Computed values

When a near-interfacial C_i defect in the Al2O3-on-4H-SiC(0001) structure (3.1 Å into the amorphous Al2O3 from interface 1, the Si face, (0001), of 4H-SiC against Al2O3, bonded to 1 Al + 2 O at charge +2, bonded to 4 Al at charge -4, Fermi level at the VBM of 4H-SiC, against graphite) is calculated with DFT (r2SCAN) (remark: one site in one model; includes a wider rearrangement of the stack; its depth differs with its charge; not checked against measurements), the formation energy (charge -2) is 7.04 eV. When a near-interfacial C_i defect in the SiO2-on-4H-SiC(1-100) structure (2.4 Å into the 4H-SiC from interface 1, bonded to 1 C + 2 Si at charge +2, bonded to 1 C + 3 Si at charge -2, Fermi level at the VBM of 4H-SiC, against graphite) is calculated with DFT (r2SCAN) (remark: one site in one model; the defect moves or rebonds away from this site; not checked against measurements), the formation energy (charge 0) is 5.86 eV. We ran hybrid DFT (HSE06) on fluorine substituting for oxygen in amorphous gallium zinc oxide with Ga:Zn = 1:2 (site-averaged (n = 4), defect anion environment 1 Ga + 1 Zn, EF at the conduction band minimum, reference states ½F2 and ½O2) (remark: a learned potential made the glass; not checked against measurements) and found that its formation energy (charge +1) is -0.26 eV. We ran optB88-vdW//rev-vdW-DF2 on HCO on CH2CHCH2/Ir(211) at a precoverage of 1.8 CH2CHCH2/nm² (simulation cell of 1.09 nm² in the surface plane) (remark: the same calculation in rev-vdW-DF2 missed its lab check on clean surfaces) and found that its formation energy (against CH4(g), H2O(g) and H2(g)) is 0.64 eV and its change in adsorption energy from the clean surface (positive if weaker) is 0.04 eV.